* Cd3SeTe3Zn (R3m), -0.75% (10-10) biaxial strain: HSE06 lowest ω_opt(Γ) (< 0 if imaginary) 25.60 cm-1